We ran harmonic transition-state theory on RPBE//rev-vdW-DF2 on the reaction Ru(CH2CHCHCH)(PhEt)* → Ru(PhEt)* + CH2CHCHCH* on Ru(10-11) (PhEt: ethylbenzene) (remark: the saddle has no imaginary mode on a rigid slab; the barrier may be too low, as DFT didn't follow the whole path) and found that its log10 of the forward rate constant in s⁻¹ (200 °C) is 9.2, its log10 of the forward rate constant in s⁻¹ (300 °C) is 9.9, its log10 of the forward rate constant in s⁻¹ (400 °C) is 10.4 and its log10 of the backward rate constant in s⁻¹ (300 °C, per site at unit coverages) is 2.2.
We ran harmonic transition-state theory on RPBE//rev-vdW-DF2 on the reaction MoCl5* → MoCl4* + Cl* on Mo(110) (remark: the path may rise further; it probably has a faster way to split; only an estimate, as no saddle converged; further bonds break past the saddle) and found that its log10 of the forward rate constant in s⁻¹ (200 °C) is 13.0, its log10 of the forward rate constant in s⁻¹ (300 °C) is 13.0, its log10 of the forward rate constant in s⁻¹ (400 °C) is 12.9, its log10 of the backward rate constant in s⁻¹ (300 °C, per site at unit coverages) is 1.4 and its log10 of the reaction probability per collision from the gas (300 °C) is 0.0.